First-principles data

Calculations on IrP2 [P21/c] with r2SCAN yield a maximum phonon wavenumber of 526 cm⁻¹, a first moment of the normalized phonon density of states of 308 cm⁻¹, a first-moment Debye temperature of 591 K, a width of the widest forbidden frequency range between phonon bands of 45 cm⁻¹, a phonon zero-point energy E_ZP of 57.3 meV per atom and a specific heat capacity at constant volume c_V (T = 298 K) of 0.241 J/g·K.
Calculations on orthorhombic BaSr3Ge2 [#26] with r2SCAN yield a maximum phonon wavenumber of 166 cm⁻¹, a highest LO phonon frequency at Γ of 166 cm⁻¹, a first moment of the normalized phonon density of states of 96 cm⁻¹, a first-moment Debye temperature of 184 K, a width of the widest forbidden frequency range between phonon bands of 0 cm⁻¹ and a phonon zero-point energy E_ZP of 17.9 meV per atom.